Simulation summary

When O-vacancy defect near the interface between GeO2 and Ge(001) (0.6 Å into the amorphous GeO2 from interface 1, total charge 0, reaction: Ge-Ge + HF → Ge-F + H-Ge) is calculated with RPBE + transition-state theory with a kT/h prefactor (remark: one path at one site in one model; the bonds that change differ from those named; may include a change elsewhere in the stack; the products have a lower arrangement; not checked against measurements), the base-10 logarithm of the reverse rate constant (s⁻¹) including zero-point energy at 125 °C is -2.1 and the base-10 logarithm of the reverse rate constant (s⁻¹) including zero-point energy at 400 °C is 4.3.